Calculated properties

Formula & Space group & System & measured & Method & Result \\
\hline
L10 CoPt & P4/mmm & +2% uniaxial strain along [001], other dimensions held & - & SevenNet-l3i5 (machine-learned potential) & lowest ω$_{opt}$(Γ) (< 0 if imaginary) 125.1 cm-1 \\
cubic OS$_3$Zn$_4$ & P-43m & - & - & HSE06 & calculated band-gap energy 2.30 eV \\
O₆PbRaSe & P312, No. 149 & - & - & PBEsol & Hill shear modulus 32.77 GPa; Young's modulus (Voigt–Reuss–Hill average) 87.12 GPa; elastic stiffness constant C$_{11}$ 165.4 GPa; elastic stiffness constant C$_{12}$ 93.40 GPa; elastic stiffness constant C$_{13}$ 47.29 GPa \\
tetragonal Se$_4$TeZn$_5$ & I-4m2 & (100) plane strained biaxially by +2% & - & r2SCAN+D4 & strain energy 6.966 meV atom⁻¹; avg. in-plane stress (+ = tension) 2.328 GPa \\
rhombohedral H$_2$HfSe & R-3m & - & - & LDA (VWN) & effective mass of electrons 0.45 m0 \\
tetragonal MgS$_3$Zn$_2$ & I-4m2 & +1.5% [001]/[110] shear strain & - & GW (G0W0 from r2SCAN) & calculated minimum direct band gap 3.955 eV \\
Ni6Ga4AlIn & I4/mmm & - & - & r2SCAN & E$_f$ -0.35 eV/atom \\
trigonal AlF$_6$NaRb$_2$ & P-3m1 & - & - & r2SCAN & E$_f$ -3.38 eV/atom \\
rhombohedral KO$_3$Ta & R-3 & - & KO3Ta (perovskite): band gap = 3.5 eV (indirect) & HSE06 & calculated band-gap energy 6.21 eV \\
rhombohedral CdPbSe$_2$ & R3m & - & - & r2SCAN+rVV10 & effective mass of electrons 0.28 m0 \\
trigonal Hf$_3$MoSe$_5$Te$_3$ & P3m1 & - & - & rVV10 & elastic stiffness constant C$_{33}$ 46.22 GPa; elastic stiffness constant C$_{44}$ 13.72 GPa; Hill-averaged Poisson ratio 0.236 \\
hexagonal At$_2$HSc & P6$_3$/mmc & - & - & rVV10 & atomic volume 26.1 Å³ per atom \\